Computed values

With r²SCAN-D4//ωB97M-V, we obtain for the gas-phase reaction NbH5 + H2O → NbH4(OH) + H2 (remark: not checked against measurements; the reactants first form a complex; the barrier from the reactants' complex may be much higher) an activation enthalpy at 298 K (one step, from separated reactants) of -82.4 kJ/mol.